{"formula": "SmNiSb2", "sg": "P4/nmm", "case": "(001) surface", "xc": "the study of adsorption in HSE06+D4 (starting from r²SCAN's structures)", "E_ads(Cl) from HSE06+D4 [eV]": -2.52}
{"formula": "Cu6ZnAl3", "sg": "P21/m, no. 11", "case": "(101) surface", "xc": "the study of adsorption in HSE06+D4 (starting from r²SCAN's structures)", "E_ads(Cl) from HSE06+D4 [eV]": -1.00}
{"formula": "pentamagnesium digallide", "sg": "Ibam, no. 72", "case": "(112) surface", "xc": "the study of adsorption in HSE06+D4 (starting from r²SCAN's structures)", "E_ads(Cl) from HSE06+D4 [eV]": -2.34}
{"formula": "Sr2ThO4", "sg": "Pbam", "case": "(010) surface", "xc": "the study of adsorption in HSE06+D4 (starting from r²SCAN's structures)", "E_ads(Cl) from HSE06+D4 [eV]": 0.14}
{"formula": "Ti3NbAl2", "sg": "P-3m1, no. 164", "case": "(11-20) surface", "xc": "the study of adsorption in HSE06+D4 (starting from r²SCAN's structures)", "E_ads(Cl) from HSE06+D4 [eV]": -2.88}
{"formula": "NdMgGa", "sg": "P-62m, no. 189", "case": "(0001) surface", "xc": "the study of adsorption in HSE06+D4 (starting from r²SCAN's structures)", "E_ads(Cl) from HSE06+D4 [eV]": -3.585}
{"formula": "La2AgAl3", "sg": "R-3m, no. 166", "case": "(02-21) surface", "xc": "the study of adsorption in HSE06+D4 (starting from r²SCAN's structures)", "E_ads(Cl) from HSE06+D4 [eV]": -2.71, "E_ads of OH (HSE06+D4) [eV]": -2.00, "HSE06-D4 adsorption energy of Cl relative to that of OH [eV]": -0.714}
{"formula": "Ni4GeB", "sg": "P21/m, no. 11", "case": "(210) surface", "xc": "the study of adsorption in HSE06+D4 (starting from r²SCAN's structures)", "E_ads(Cl) from HSE06+D4 [eV]": -1.626}